crystal & space group & functional & density of states within about 0.2 eV of the Fermi energy [states/eV per atom] \\
\hline
PdSn$_{2}$ intermetallic & Pnnm & optB88-vdW & 0.447 \\